First-principles data

[DD-PBE0] Pb₂ZrSnO₆ [P4/mmm]: calculated smallest valence-to-conduction band gap at the same k-point = 3.525 eV, median ħω of optical transitions = 7.134 eV
[HSE] Sr₂BiNbO₆ [C2/m]: calculated smallest valence-to-conduction band gap at the same k-point = 3.110 eV
[HSEsol] Rb₄TlH₅ [R3̄m]: calculated smallest valence-to-conduction band gap at the same k-point = 2.380 eV
[GGA-PBEsol] Zn₃AsCl₂Br [Pm]: calculated smallest valence-to-conduction band gap at the same k-point = 1.083 eV
[GAM] Pb₄GaNbO₈ [Cmmm], pressurized to 2 GPa: calculated smallest valence-to-conduction band gap at the same k-point = 1.978 eV
[HSEsol] CIF3 [Cmc21], +0.75% biaxial strain in the (010) plane: calculated smallest valence-to-conduction band gap at the same k-point = 4.714 eV
[r²SCAN] Si₃Ge₅ [P4̄3m]: calculated smallest valence-to-conduction band gap at the same k-point = 0.733 eV
[GGA-PBEsol] Sr₂P₂O₂Se₃ [C2/m]: calculated smallest valence-to-conduction band gap at the same k-point = 0.909 eV
[r²SCAN0] CaB2O4 [I4/m]: calculated smallest valence-to-conduction band gap at the same k-point = 8.566 eV
[TPSSh] GeSi5 [P2/c], +1% biaxial strain in the (001) plane: calculated smallest valence-to-conduction band gap at the same k-point = 0.932 eV
[HSE] Bi₃NbO₇ [C222₁]: calculated smallest valence-to-conduction band gap at the same k-point = 3.180 eV
[HSE] antifluorite Rb₂O, pressurized to 0.5 GPa: calculated smallest valence-to-conduction band gap at the same k-point = 3.395 eV
[DD-RSH-CAM+SOC] C₈H₆Br₄ [P1̄]: calculated smallest valence-to-conduction band gap at the same k-point = 5.819 eV
[r²SCANh] CdZn5Se4Te2 [P31m]: calculated smallest valence-to-conduction band gap at the same k-point = 1.936 eV
[GGA-PBEsol] BaSrGe₂Se₄ [P2/m]: calculated smallest valence-to-conduction band gap at the same k-point = 1.232 eV
[revTPSS] Ag₃I₂ClBr₆ [C2/m]: calculated smallest valence-to-conduction band gap at the same k-point = 0.582 eV